First-principles data

[transition-state theory on r2SCAN+rVV10] amorphous HfO2 with 6.7 OH per nm², reaction O-H* + Y(MeCp)3 → O-Y(MeCp)2* + MeCpH (Y(MeCp)3 = tris(methylcyclopentadienyl)yttrium) at a full inhibitor layer of (dimethylamino)trimethylsilane (bound by SiMe3(NMe2) + H* → SiC3H9* + C2H7N; 2.5 per nm²), 1.19 nm² cell, gas at 10 Pa (remark: not checked against measurements; a surface atom is drawn up, over an unknown barrier; an unconfirmed saddle; one patch of a glass that a learned potential made; with estimated vibrations): lg(r_net / s⁻¹) per site, competing pathways excluded, T = 150 °C = -22.6, lg(r_net / s⁻¹) per site, competing pathways excluded, T = 250 °C = -18.9, lg(r_net / s⁻¹) per site, competing pathways excluded, T = 350 °C = -16.4
[r2SCAN+rVV10] TiN(111), with a full layer of O in the places of the next N, and H on one O in three, carrying the product of O-H* + CoCp(CO)2 → O-Co(CO)2* + CpH, reaction Co(CO)2* + H2 → CoH(CO)2* + H* (with that H on an atom that held the fragment), in-plane cell area 0.93 nm² (remark: not checked against measurements; the precursor's own reaction is doubtful): ETS − E(separated reactants) = 0.33 eV, final-state energy with products adsorbed, relative to reactants at infinite separation = 0.29 eV
[transition-state theory on optB88-vdW//r2SCAN+rVV10] bare Cu(111), reaction 2 PC8H18O3* → PC8H18O2* + PC8H17O3* + HO* at a full inhibitor layer of octylphosphonic acid (bound by OctPO3H2 → PC8H18O3* + ½ H2; 5.4 per nm²), 1.48 nm² cell (remark: r2SCAN+rVV10 missed its lab check on layers' densities and losses; a lower path may exist; other bonds change too; the products may lie far above their lowest places; with estimated vibrations): log10 of the reverse rate constant in s⁻¹ at 250 °C = 8.6
[transition-state theory on rev-vdW-DF2//r2SCAN+rVV10] clean (0001) facet of Ru, reaction [C4H9S]* + SiH2(NEt2)2 → NEt2* + [C4H9S]SiH2(NEt2) (SiH2(NEt2)2 = bis(diethylamino)silane) at a full inhibitor layer of butanethiol (bound by BuSH → C4H9S* + ½ H2; 5.7 per nm²), surface cell area 1.57 nm², p = 10 Pa (remark: not checked against measurements; from a constrained structure, not a true saddle; with estimated vibrations): log10 k_fwd (k_fwd in s⁻¹, adsorbed reactant) at 250 °C = -60.2
[r2SCAN+rVV10] α-cristobalite SiO2(101) surface with 4.9 Cl atoms per nm², reaction MoCl5 → MoCl4(Cl)* + Cl* (in which the surface's Si-Cl bond parts, with what it took from the surface in brackets), in-plane cell area 1.63 nm²: Bader charge of the reacting Si atom at the transition state = 3.21 e, Bader charge of the reacting Mo atom at the transition state = 2.11 e
[rev-vdW-DF2//r2SCAN+rVV10] clean (110) facet of W, HfCl4 adsorbed on a full inhibitor layer of 1-octanethiol (bound by OctSH → C8H17S* + ½ H2; 6.1 per nm²), in-plane cell area 1.48 nm² (remark: not checked against measurements): molecular adsorption energy (negative if bound) = -0.26 eV
[r2SCAN+rVV10] hydroxylated hexagonal La2O3(0001) slab with a surface OH concentration of 10.0 nm⁻², tricarbonyl(trimethylenemethane)ruthenium adsorbed on a full inhibitor layer of aniline (bound by aniline + OH* → C6H6N* + H2O; 3.3 per nm²), less one molecule per cell,, in-plane cell area 1.20 nm² (remark: not checked against measurements; the slab has a lower form; the surface has many forms, and lower ones may exist): molecular adsorption energy (negative if bound) = -0.81 eV
[rev-vdW-DF2//r2SCAN+rVV10] amorphous WO3 with 4.1 OH per nm² (a model of tungsten's native oxide), carrying the product of Mo(PhEt)2 → Mo(PhEt)* + PhEt, reaction Mo(PhEt)* + H2 → MoH(PhEt)* + H* (with that H on an atom that held the fragment), 1.46 nm² cell (remark: not checked against measurements; one patch of a glass that a learned potential made; the path runs on past a lower product; the precursor's own reaction is doubtful): final-state energy with products adsorbed, relative to reactants at infinite separation = 0.05 eV